DFT results

## elementary step cyclo[C(O)CCH₂CHCHCHCHCH]* + O* -> cyclo[C(O)CCH₂CHCHCCHCH]* + OH* on the Rh(100) surface
optB88-vdW//rev-vdW-DF2 results
remark: not checked against measurements
energy of reaction with all species adsorbed separately: -0.23 eV

## the reaction CH2CF2* → CHCF2* + H* on Ir(100)
RPBE//rev-vdW-DF2 results
remark: not checked against measurements
energy of reaction with all species adsorbed separately: -0.06 eV

## amorphous SiO₂ carrying 2.1 O-bound trimethylsilyl groups and 2.1 OH on each square nanometer, etch step (*O)3Si(OH) + HF(g) + H2O(g) → (*O)2SiF(OH) + *OH + H2O(g) (HF breaking the Si-O back bond, with H2O as the proton's relay), at the Si atom initially coordinated to four O atoms at 1.60, 1.61, 1.62 and 1.65 Å, breaking the 1.61 Å bond, 1.45 nm² supercell
HSE06-D3(BJ)//r2SCAN+rVV10 results
remark: not checked against measurements; one patch of a glass that a learned potential made; one site of one small amorphous model; the product is barely a minimum
final-state energy relative to the separated reactants (products still adsorbed): 0.46 eV

## dissociation of adsorbed CHCHCHCH into adsorbed CHCHCCH and H on the Hf/N-terminated HfN(100) surface
r2SCAN+rVV10//rev-vdW-DF2 results
remark: not checked against measurements
energy of reaction with all species adsorbed separately: 0.42 eV

## amorphous Ga2O3, reaction Ga-O + H2 → Ga-H + H-O of one molecule with one Ga-O bond, at one 1.79 Å bond picked for a low transition state, with the attacked Ga bonded to 4 O, and the leaving O to 2 Ga at an angle of 103° to the bond
rev-vdW-DF2 on r2SCAN+rVV10 geometries results
remark: the same calculation in r2SCAN+rVV10 missed its lab check on reaction energies; a learned potential made the glass; other bonds change too; the search is unsure in glasses with a metal; reducing the cations instead may be far more favourable; includes a lasting rearrangement of the glass
net reaction energy E_rxn (reference: molecule in vacuum and empty glass matrix, negative values favorable): -0.28 eV

## reaction cyclo[C(CH)CCCHCH]* → CHCCHCHCC* on Al-terminated D023-ZrAl3(110)
RPBE//rev-vdW-DF2 results
remark: not checked against measurements
energy of reaction with all species adsorbed separately: 0.76 eV

## the reaction CH3NC(CH3)NCH* → CH2NC(CH3)NCH* + H* on Al/Ru-terminated RuAl(110)
RPBE//rev-vdW-DF2 results
remark: not checked against measurements
energy of reaction with all species adsorbed separately: 0.26 eV

## HCN* → CN* + H* on Al/Cu-terminated θ-CuAl₂(101)
optB88-vdW//rev-vdW-DF2 results
remark: not checked against measurements
energy of reaction with all species adsorbed separately: 0.42 eV

## reaction Al(dmap)I* → Al(dmap)* + I* on Al-terminated Ni2Al3(10-11), dmap: 1-dimethylamino-2-propoxide
rev-vdW-DF2 results
remark: this method puts whole depositions too far uphill
energy of reaction with all species adsorbed separately: -0.08 eV

## dissociation of adsorbed HCHO into adsorbed CH₂ and O on PF₃-precovered Ru(0001) (2.9 PF₃ per nm²), lateral cell area: 1.02 nm²
RPBE//rev-vdW-DF2 results
remark: not checked against measurements
energy of reaction with all species adsorbed separately: -0.85 eV

## cleavage of adsorbed CH₃CH₂OH to adsorbed CH₃CHOH plus adsorbed H on Mo(110) precovered to 1.1 PhMe per nm², lateral cell area: 1.75 nm²
r2SCAN+rVV10//rev-vdW-DF2 results
remark: not checked against measurements
energy of reaction with all species adsorbed separately: -0.60 eV

## F-terminated Ge(100)-(2×1), one F per dimer atom, etch step (*Ge)2(*GeF)GeF + Cl(g) → (*Ge)2GeClF + *GeF• (Cl• breaking the Ge-Ge dimer bond), A = 1.28 nm² per surface cell
RPBE//r2SCAN+rVV10 results
remark: not checked against measurements; without the halogen atom's spin-orbit coupling
reaction energy with the separated reactants as the zero of energy: -1.87 eV